amorphous form of InGaZnO<sub>4</sub>, O atom (bonded to 3 In and 1 Ga; 2.28 Å from the defect) at an O vacancy (charge +2; the missing O was bonded to 3 In and 1 Ga; nearest metals Ga at 2.1 Å, In at 2.3 Å, In at 2.4 Å, In at 2.5 Å and Zn at 3.1 Å) by LAK on r2SCAN geometries (remark: such values missed their lab check; a learned potential made the glass; includes a lasting rearrangement of the glass) → oxygen-17 quadrupolar coupling C_Q 3.05 MHz